First-principles data

triclinic CuV3O8 (copper vanadium oxide) in P-1, no. 2 was studied in r²SCAN shifted to the HSE06 gap, where its long-wavelength limit of the optical refractive index n∞ equals 2.30, its high-frequency dielectric constant equals 5.27, its index of refraction at 589 nm equals 2.50, its long-wavelength birefringence equals 0.201, its birefringence value (Δn) at λ = 589 nm equals 0.299 and its threshold energy for direct absorption of 1 per micrometer equals 2.59 eV.

A-site-ordered perovskite TbCu3Fe4O12 was studied in r²SCAN+U shifted to the HSE06 gap (remark: 4f levels left out), where its long-wavelength limit of the optical refractive index n∞ equals 2.83, its high-frequency dielectric constant equals 7.99, its index of refraction at 589 nm equals 4.03, its threshold energy for direct absorption of 1 per micrometer equals 2.07 eV, its calculated E_onset − Eg equals 0.00 eV and its threshold energy for direct absorption of 10 per micrometer equals 2.20 eV.